Calculated properties

Q: What does PBE give for a (110)-oriented surface of AlAs (aluminum arsenide) (22.3 Å thick)?
A: The mean nearest-neighbour (NN) spacing is 2.473 Å, the distance between the top and bottom atomic planes of the slab is 20.74 Å and the minimum nearest-neighbour distance is 2.447 Å.

Q: What does PBE give for a (111)-oriented surface of Cu2 Ni1 in No. 225 (6.3 Å thick)?
A: The mean nearest-neighbour (NN) spacing is 2.335 Å, the distance between the top and bottom atomic planes of the slab is 3.819 Å and the minimum nearest-neighbour distance is 2.314 Å.

Task: estimate the PBEsol result for the (110) surface of Heusler Co2MnGa in Fm-3m (8.0 Å film).
Answer: surface energy 2.47 J m-2

Q: What does PBEsol give for the (010) surface of monoclinic KO3Cl in P21/m (8.4 Å film)?
A: The E_vac − E_VBM is 6.64 eV.

Task: estimate the LDA result for a (001)-oriented surface of Ni3 Sn4 in No. 12 (9.9 Å thick).
Answer: electron work function 4.57 eV

Task: estimate the r2SCAN result for Hg on the Ga site (next to 3 As and 1 Sb) in CuPt-ordered GaAs₀.₅Sb₀.₅ (sublattice concentration 1/14) (remark: doubtful).
Answer: D(E) averaged from about 0.4 eV below to about 0.4 eV above E_F 0.134 states/eV per atom

Q: What does r2SCAN give for a neutral Se vacancy (site 2 of 7) in Mg5ZnCdSe7 in Imm2 (28-atom cell)?
A: The average nearest-neighbor outward relaxation at the defect site is -0.260 Å and the maximum displacement of a host atom from its unrelaxed position is 1.129 Å.

Q: What does HSE06@PBE give for zinc-blende CdTe in F-43m?
A: The calculated widest gap in the density of states around E_F is 1.327 eV and the calculated highest occupied to lowest unoccupied eigenvalue gap is 1.327 eV.
Experiment gives it a band gap of 1.43 eV (zincblende, 298 K).

Task: estimate the PBE result for Ag3 Ge2 Zn3 in No. 25 (remark: doubtful).
Answer: D(E) averaged from about 0.4 eV below to about 0.4 eV above E_F 0.292 states/eV per atom

Task: estimate the PBE result for a sheet of ordered AlSe₀.₅S₀.₅ (remark: doubtful).
Answer: electron affinity χ 4.19 eV

Task: estimate the PBEsol+D3(BJ) result for O on the Br site in ordered CdCl₁.₅Br₀.₅ in No. 156 (sublattice concentration 1/4).
Answer: calculated widest gap in the density of states around E_F 2.675 eV and calculated highest occupied to lowest unoccupied eigenvalue gap 0.295 eV

Q: What does PBE+D3(BJ) give for a (112̄0)-oriented surface of ordered In₀.₅Ga₀.₅P₀.₅Sb₀.₅ in No. 160 (8.4 Å thick)?
A: The E_vac − E_VBM is 4.79 eV.

Q: What does LDA give for a neutral missing Sb atom (site 1 of 2) in As1 Ga3 Sb2 in No. 156 (supercell of 24 atoms) (remark: doubtful)?
A: The D(E) averaged from about 0.4 eV below to about 0.4 eV above E_F is 0.163 states/eV per atom.

Task: estimate the MACE-MPA-0 (machine-learned potential) result for a (010)-oriented surface of Nb1 Ni1 O4 in No. 13 (10.9 Å thick).
Answer: surface energy 0.92 J m-2

Task: estimate the PBE result for L11 PtCu in R-3m.
Answer: D(E) averaged from about 0.4 eV below to about 0.4 eV above E_F 0.500 states/eV per atom

Task: estimate the LDA result for B on the Si site (site 2 of 2) in ordered Ge₁.₅Si₁.₅N₄ in No. 5 (sublattice concentration 1/6).
Answer: substitutional energy 2.78 eV

Task: estimate the EAM (force field) result for L12 PtAu₃ in No. 221.
Answer: θ_D^el 94.43 K

Task: estimate the LDA result for S on the I site (4-fold site) in CsPbI₃ (cesium lead iodide) in No. 140 (x_S = 16.7%) (remark: doubtful).
Answer: total spin magnetic moment of the cell 0.211 Bohr magnetons and largest atomic spin magnetic moment 0.097 Bohr magnetons

Task: estimate the LDA result for the (11-20) surface of MoP in P-6m2 (11.3 Å film).
Answer: D(E) averaged from about 0.2 eV below to about 0.2 eV above E_F 0.755 states/eV per atom

Task: estimate the PBE result for D023 ZrAl3 in I4/mmm.
Answer: D(E) averaged from about 0.4 eV below to about 0.4 eV above E_F 0.272 states/eV per atom

Q: What does LDA give for a sheet of Ge1 P1 Te2 Ti1 in No. 160 (3 monolayers)?
A: The D(E) averaged from about 0.2 eV below to about 0.2 eV above E_F is 0.440 states/eV per atom.

Task: estimate the PBE result for a (100)-oriented surface of As1 Ga2 In1 P2 in No. 44 (6.1 Å thick).
Answer: surface energy 0.63 J m-2

Q: What does WC give for a neutral Si interstitial in GeSi4 in R3m (30-atom cell, Ge-rich) (remark: doubtful: it includes the strain energy of another functional's geometry)?
A: The energy of formation is 3.44 eV.

Task: estimate the HSE03 result for the (10-10) surface of wurtzite HgTe in P63mc (4.0 Å film).
Answer: electron affinity χ 3.86 eV
Measurements on HgTe (F-43m) find an electron affinity of 5.5 eV.